DFT results

Crystal  Space group  System  Theory  Remark  Result  experiment
Cr2TiTa2C5  R3m  Nb substituting for Ti, 1 in 4  MS-PBEl  not the ground state; doubtful: it includes the strain energy of another functional's geometry  substitution energy 0.64 eV  -
Cu2Sb3  R-3c  (10-11) surface, 14.0 Å film  DFT (LDA)  -  calculated electronic band gap 0.00 eV  -
Y3NiZn2Al3  P-62m  (10-10) surface, 6.0 Å film  DFT (r2SCAN)  -  surface energy σ 1.41 J/m²  -
Li2PtAl  F-43m  neutral Li-on-Pt antisite, 64-atom cell, from the pure elements  hybrid DFT (HSE06)  doubtful: it includes the strain energy of another functional's geometry  defect formation energy 2.67 eV  -
cubic Ti$_3$AuH$_3$  Pm$\bar{3}$n  $\mathrm{Mo_{Ti}}$ center, 1 in 12  DFT-PBEsol  -  electronic DOS in a window of about ±0.4 eV centered on the Fermi energy 0.587 states/eV per atom  -
orthorhombic Sc$_3$Ir$_2$Cu  Cmmm  (100) surface, 9.1 Å film  hybrid DFT (HSE06)  -  calculated electronic band gap 0.00 eV  -
body-centered tetragonal gallium  -  (100) surface, 11.2 Å film  PBEsol+D3  -  WF 4.22 eV  Ga (Cmce): work function 4.19 eV
rhombohedral InGa$_4$As$_3$Sb$_2$  R3m  -  DFT (r2SCAN)  -  atomic volume 26.3 Å³/atom  -
In2S3  P21/m  (100) surface, 12.4 Å film  DFT (LDA)  -  E$_{vac}$ − E$_{VBM}$ 6.70 eV  -
cubic perovskite BaNbO3  Pm-3m  Cs substituting for Ba, 1 in 8  hybrid DFT (HSE06)  -  electronic DOS in a window of about ±0.4 eV centered on the Fermi energy 0.228 states/eV per atom  -
cubic strontium scandate  Fd$\bar{3}$m  $\mathrm{Cd_{Sc}}$ center, 1 in 8  r2SCAN+rVV10  -  net spin magnetisation per cell 1 μ_B; maximum spin magnetic moment on a single atom 0.179 μ_B  -
AlNbCN  P3m1  (11-20) surface, 8.1 Å film  DFT (r2SCAN)  -  ⟨d$_{NN}$⟩ 1.930 angstrom; slab thickness between the outermost nuclei 6.685 angstrom; shortest interatomic distance 1.825 angstrom  -
tetragonal Ta$_4$Ru$_2$NiPdSn$_4$  I$\bar{4}$  -  HSE12s  -  Debye temperature derived from elastic moduli 332.4 K  -
Ta14WMo  P4/mmm  neutral H interstitial, 32-atom cell  r2SCAN+D3(BJ)-ATM  -  electronic DOS in a window of about ±0.4 eV centered on the Fermi energy 1.091 states/eV per atom  -
Ti5NbNi6Ag3  Cm  close pair  rev-vdW-DF2  -  electronic DOS in a window of about ±0.4 eV centered on the Fermi energy 0.866 states/eV per atom  -
tetragonal Ti$_2$Ru  I4/mmm  (100) surface, 4.6 Å film  DFT-PBEsol  -  WF 3.87 eV  -